Q: What does GGA-PBEsol give for the (0 1 0) face of As1 Ga4 In1 P4 (Cm) (7.9 Å thick film)?
A: The surface energy is 0.77 J/m².

Q: What does r2SCAN+SOC give for the (0 0 1) face of C5 Ta1 Ti4 (I4/m) (8.7 Å thick film) (remark: doubtful: it includes the strain energy of another functional's geometry)?
A: The surface energy is 1.78 J/m².

Q: What does r2SCAN+SOC give for the (1 0 0) face of Ga5 Ti2 (P4/mbm) (9.0 Å thick film) (remark: doubtful: it includes the strain energy of another functional's geometry)?
A: The surface energy is 1.61 J/m².

Task: estimate the r²SCAN result for the (110) surface of La4YCu5 (P4/mmm) (7.5 Å film) (remark: doubtful: the cells may differ in a second way, such as a distortion that only some of them made, so their differences needn't come from the stated change).
Answer: surface energy 0.92 J/m²

Task: estimate the r²SCAN result for the (100) surface of YbNi2P2 (I4/mmm) (7.7 Å film).
Answer: surface energy 1.57 J/m²

Task: estimate the OFR2 result for the (100) surface of Ti2WCu4Al (P21/m) (11.6 Å film) (remark: doubtful: it includes the strain energy of another functional's geometry).
Answer: surface energy 2.27 J/m²

Q: What does GGA-PBEsol give for the (1 0 0) face of Cu1 In3 La1 (I4mm) (9.0 Å thick film)?
A: The surface energy is 1.01 J/m².

Task: estimate the HISS result for the (010) surface of CdZnS2 (Pmc21) (20.6 Å film) (remark: doubtful: it includes the strain energy of another functional's geometry).
Answer: surface energy 0.46 J/m²